1. product complex of the gas-phase ligand exchange Rh(hfac)(CO)2 + SiH2Cl2 → RhH(CO)2 + SiHCl2OC(CF3)(CHC(CF3)(O)), singlet; hfac: hexafluoroacetylacetonate: ωB97X-D3(BJ) distance between the Si and O atoms that become bonded in the reaction 1.64 Å, Si-O MBO (bond formed on reaction) 1.12
2. second transition state in the aqueous cleavage of the Si-O bond of Si(OH)2-O in the ring Si(OH)2O(SiH2O)2 (a cluster model of strained SiO2) by H2PO4⁻, 3 further explicit waters, etchant at 1 mol/L, associative path; at this point: Si-O breaks and H transfer: B3LYP-D4/C-PCM Si(central)–O(leaving) bond length 2.185 Å, magnitude of the imaginary vibrational frequency 197 cm^-1
3. first activated complex formed when an aqueous HF2⁻ ion breaks the silicon–oxygen bond of the SiO2 model compound SiF3-OSi(OH)3, 2 further explicit waters, etchant at 1 mol/L, associative path; at this point: Si-F forms: B3LYP-D4/C-PCM (remark: the vibrations don't confirm a saddle) Si(central)–O(leaving) bond length 1.580 Å, magnitude of the imaginary vibrational frequency 25 cm^-1, length of the forming Si–F bond 2.620 Å, angle between the incoming and leaving groups at the reaction center 80 degrees
4. second intermediate in the aqueous cleavage of the Si-O bond of Si(CH3)2-O in the ring Si(CH3)2O(SiH2O) (a cluster model of a low-k organosilicate) by H3PO4, 3 further explicit waters, etchant at 1 mol/L, associative path; at this point: adduct: B3LYP-D4/C-PCM Si(central)–O(leaving) bond length 1.842 Å
5. TS2 for Si–O bond cleavage in Si(OSiH3)3-OSiH3 (SiO2 cluster model) by aqueous H2PO4⁻, 3 further explicit waters, etchant at 1 mol/L, associative path; at this point: Si-O breaks and H transfer: B3LYP-D4/C-PCM Si(central)–O(leaving) bond length 1.877 Å, magnitude of the imaginary vibrational frequency 561 cm^-1
6. the second transition state in the aqueous cleavage of the Si-O bond of Si(CH3)2(OH)-OSiH3 (a cluster model of a low-k organosilicate) by water (helped by NH3), 3 further explicit waters, etchant at 1 mol/L, associative path; at this point: Si-O breaks: B3LYP-D4/C-PCM Si(central)–O(leaving) bond length 2.208 Å, magnitude of the imaginary vibrational frequency 128 cm^-1
7. product complex of the gas-phase ligand exchange Rh(C2H4)2(acac) + SiH2Cl2 → Rh(C2H4)2Cl + SiH2ClOC(CH3)(CHC(CH3)(O)), singlet; acac: acetylacetonate: ωB97X-D3(BJ) distance between the Si and O atoms that become bonded in the reaction 1.72 Å, Si-O MBO (bond formed on reaction) 1.55
8. first intermediate in the aqueous cleavage of the Si-O bond of Si(CH3)2-O in the ring Si(CH3)2O(SiH2O) (a cluster model of a low-k organosilicate) by HF with H3O⁺, 3 further explicit waters, etchant at 1 mol/L, its parts already together, associative path; at this point: adduct: B3LYP-D4/C-PCM Si(central)–O(leaving) bond length 1.772 Å, interatomic distance between Si and F in the new bond 1.814 Å, entering group–reaction centre–leaving group bond angle 86 degrees
9. the second intermediate in the aqueous cleavage of the Si-O bond of SiF3-OTi(OH)3 (a cluster model of a silicate of Ti) by HF with H3O⁺, 3 further explicit waters, etchant at 1 mol/L, its parts already together, associative path; at this point: adduct: B3LYP-D4/C-PCM Si(central)–O(leaving) bond length 1.766 Å
10. third intermediate in the aqueous cleavage of the Si-O bond of Si(NH2)3-OSiH3 (a cluster model of silicon oxynitride) by H2F3⁻, 3 further explicit waters, etchant at 1 mol/L, associative path; at this point: adduct: B3LYP-D4/C-PCM Si(central)–O(leaving) bond length 1.769 Å, interatomic distance between Si and F in the new bond 1.750 Å, entering group–reaction centre–leaving group bond angle 89 degrees
11. intermediate in the aqueous cleavage of the Si-O bond of SiF-O at a corner of the prism Si6O9, on the edge between its two triangles, whose other corners bear H (a cluster model of SiO2) by HF with H3O⁺, 3 further explicit waters, etchant at 1 mol/L, its parts already together, associative path; at this point: adduct: B3LYP-D4/C-PCM Si(central)–O(leaving) bond length 1.658 Å
12. first intermediate in the aqueous cleavage of the Si-O bond of Si(OH)3-OC2H5 (a cluster model of deposited SiO2) by water, 3 further explicit waters, in pure water, associative path; at this point: adduct: B3LYP-D4/C-PCM Si(central)–O(leaving) bond length 1.686 Å
13. first transition state in the aqueous cleavage of the Si-O bond of Si(OSiH3)3-OH (a cluster model of SiO2) by water (helped by ethylenediamine), 3 further explicit waters, etchant at 1 mol/L, associative path; at this point: Si-O forms and H transfer: B3LYP-D4/C-PCM Si(central)–O(leaving) bond length 1.632 Å, magnitude of the imaginary vibrational frequency 111 cm^-1, length of the forming Si–O bond 2.247 Å, angle between the incoming and leaving groups at the reaction center 86 degrees
14. the third transition state in the aqueous cleavage of the Si-O bond of SiF3-OSi(OH)3 (a cluster model of SiO2) by water, no further explicit waters, etchant at 1 mol/L, associative path; at this point: Si-O breaks: B3LYP-D4/C-PCM Si(central)–O(leaving) bond length 2.221 Å, magnitude of the imaginary vibrational frequency 134 cm^-1
15. the transition state of the gas-phase ligand exchange SiH2(OCH3)2 + AlH3 → SiH3OCH3 + AlH2(CH3O), singlet path: ωB97X-D3(BJ) breaking silicon–oxygen bond distance 1.90 Å, order of the breaking silicon-oxygen bond from Mayer analysis 0.55, breaking aluminum–hydrogen bond distance 1.73 Å, order of the breaking aluminum-hydrogen bond from Mayer analysis 0.43, length of the forming Si–H bond 1.66 Å, Mayer bond order of the incipient Si···H bond 0.50
16. gas-phase reaction SiI2(OCH3)2 + HI → SiI3OCH3 + CH3OH: ωB97X-D3(BJ) d(Si-O) for the reacting bond of reactant 1 1.61 Å, Mayer bond order in reactant 1 of the Si–O bond involved in the reaction 1.31, atomic charge of Si in the first reactant from Hirshfeld population analysis 0.38 e, separation between the H and I atoms of the second reactant's reacting bond 1.61 Å, Mayer bond order of the second reactant's reacting hydrogen–iodine bond 0.99
17. fourth transition state in the aqueous cleavage of the Si-O bond of SiF3-OAl(OH)3⁻ (a cluster model of a silicate of Al) by water (helped by H3PO4), 3 further explicit waters, etchant at 1 mol/L, associative path; at this point: H transfer: B3LYP-D4/C-PCM Si(central)–O(leaving) bond length 1.791 Å, magnitude of the imaginary vibrational frequency 654 cm^-1
18. the intermediate in the aqueous cleavage of the Si-O bond of Si(OH)2F-OSi(OH)3 (a cluster model of SiO2) by HF2⁻, no further explicit waters, etchant at 1 mol/L, associative path; at this point: adduct: B3LYP-D4/C-PCM Si(central)–O(leaving) bond length 1.669 Å
19. the first transition state in the aqueous cleavage of the Si-O bond of SiF3-OSi(OH)3 (a cluster model of SiO2) by water, 1 further explicit water, in pure water, associative path; at this point: Si-O forms: B3LYP-D4/C-PCM Si(central)–O(leaving) bond length 1.603 Å, magnitude of the imaginary vibrational frequency 164 cm^-1, length of the forming Si–O bond 2.226 Å, angle between the incoming and leaving groups at the reaction center 84 degrees
20. the intermediate in the aqueous cleavage of the Si-O bond of Si(OH)3-OB(OH)2 (a cluster model of borosilicate glass) by H2PO4⁻, 3 further explicit waters, etchant at 1 mol/L, associative path; at this point: adduct: B3LYP-D4/C-PCM Si(central)–O(leaving) bond length 1.737 Å
21. first transition state in the aqueous cleavage of the Si-O bond of SiF3-OZr(OH)3 (a cluster model of a silicate of Zr) by H3PO4, 3 further explicit waters, etchant at 1 mol/L, associative path; at this point: Si-O forms: B3LYP-D4/C-PCM Si(central)–O(leaving) bond length 1.569 Å, magnitude of the imaginary vibrational frequency 57 cm^-1, length of the forming Si–O bond 2.606 Å, angle between the incoming and leaving groups at the reaction center 84 degrees
22. first intermediate in the aqueous cleavage of the Si-O bond of Si(NH2)3-OSiH3 (a cluster model of silicon oxynitride) by H2PO4⁻, 3 further explicit waters, etchant at 1 mol/L, associative path; at this point: adduct: B3LYP-D4/C-PCM Si(central)–O(leaving) bond length 1.674 Å
23. gas-phase reaction Si(OCH3)4 + PH3 → CH3OSi(OCH3)(PH2)OCH3 + CH3OH: ωB97X-D3(BJ) d(Si-O) for the reacting bond of reactant 1 1.63 Å, Mayer bond order in reactant 1 of the Si–O bond involved in the reaction 1.21, atomic charge of Si in the first reactant from Hirshfeld population analysis 0.55 e, separation between the H and P atoms of the second reactant's reacting bond 1.42 Å, Mayer bond order of the second reactant's reacting hydrogen–phosphorus bond 0.98
24. the transition state of the gas-phase ligand exchange TaH3(CH3O)2 + SiH4 → TaH4(CH3O) + SiH3OCH3, singlet path: ωB97X-D3(BJ) length of the forming Si–O bond 1.85 Å, Mayer bond order of the incipient Si···O bond 0.58
25. the first transition state in the aqueous cleavage of the Si-O bond of Si(OH)F2-OSiH3 (a cluster model of SiO2) by H3PO4, 4 further explicit waters, etchant at 1 mol/L, associative path; at this point: Si-O forms: B3LYP-D4/C-PCM Si(central)–O(leaving) bond length 1.606 Å, magnitude of the imaginary vibrational frequency 142 cm^-1, length of the forming Si–O bond 2.277 Å, angle between the incoming and leaving groups at the reaction center 84 degrees
26. third intermediate in the aqueous cleavage of the Si-O bond of SiF3-OSiH3 (a cluster model of SiO2) by NH2OH (by its O), 3 further explicit waters, etchant at 1 mol/L, associative path; at this point: adduct: B3LYP-D4/C-PCM Si(central)–O(leaving) bond length 1.719 Å
27. second TS in the HF2⁻ cleavage of the Si-O bond of Si(CH3)(OH)2-OSiH3 in water (cluster model of low-k organosilicate), 4 further explicit waters, etchant at 1 mol/L, associative path; at this point: Si-O breaks and H transfer: B3LYP-D4/C-PCM Si(central)–O(leaving) bond length 1.941 Å, magnitude of the imaginary vibrational frequency 617 cm^-1
28. the first intermediate in the aqueous cleavage of the Si-O bond of SiF2-O in the ring SiF2O(SiH2O) (a cluster model of strained SiO2) by H3PO4, 3 further explicit waters, etchant at 1 mol/L, associative path; at this point: adduct: B3LYP-D4/C-PCM Si(central)–O(leaving) bond length 1.703 Å
29. first intermediate in the aqueous cleavage of the Si-O bond of SiF3-OHf(OH)3 (a cluster model of a silicate of Hf) by HF2⁻, 3 further explicit waters, etchant at 1 mol/L, associative path; at this point: adduct: B3LYP-D4/C-PCM Si(central)–O(leaving) bond length 1.623 Å
30. fifth transition state in the aqueous cleavage of the Si-O bond of SiF3-OSi(OH)3 (a cluster model of SiO2) by F⁻, 4 further explicit waters, etchant at 1 mol/L, associative path; at this point: Si-O breaks: B3LYP-D4/C-PCM Si(central)–O(leaving) bond length 2.529 Å, magnitude of the imaginary vibrational frequency 38 cm^-1
31. TS2 for Si–O bond cleavage in Si(OH)F2-OSiH3 (SiO2 cluster model) by aqueous OH⁻, 4 further explicit waters, etchant at 1 mol/L, associative path; at this point: 2 H transfers: B3LYP-D4/C-PCM Si(central)–O(leaving) bond length 1.661 Å, magnitude of the imaginary vibrational frequency 921 cm^-1
32. transition state of the gas-phase silylation Cu(P(CH3)3)(acac) + Si2H6 → Cu(P(CH3)3)(SiH3) + SiH3OC(CH3)(CHC(CH3)(O)), singlet path; acac: acetylacetonate: ωB97X-D3(BJ) length of the forming Si–O bond 1.79 Å, Mayer bond order of the incipient Si···O bond 0.74